Ge3Te2O12 (P-6) by HSE06 → calculated E_gap 3.62 eV